{"formula": "Zr3Al(111)", "sg": "Pm-3m, cubic", "case": "slab thickness = 10.1 Å", "xc": "MACE-MPA-0 (machine-learned potential)", "surface energy σ [J/m^2]": 1.6}
{"formula": "SnPbSi4Ge6", "sg": "Cm, monoclinic", "xc": "TPSS", "remark": "doubtful: so small a gap may close between the k-points", "calculated VBM–CBM gap [eV]": 0.1}
{"formula": "rock-salt ScBi", "sg": "Fm-3m", "case": "(110) surface, 14.7 Å film", "xc": "PBE", "D(E) averaged from about 0.2 eV below to about 0.2 eV above EF [states/eV per atom]": 0.306}
{"formula": "4H-silicon carbide(10-10)", "case": "5.4 Å thick hydrogen-passivated film", "xc": "PBE", "calculated VBM–CBM gap [eV]": 3.2, "experimental value": "bulk SiC (4H, P63mc): band gap 3.2 eV (indirect)"}